Simulation summary

crystal	symmetry	theory	remark	net spin moment [μB per atom]
Cu₁₆Cd₇NiSn₈S₃₂	Fmm2	r²SCANh	the magnetic order is undecided	0.03
Ga₃O₃N	Ima2	r2SCAN	-	0.00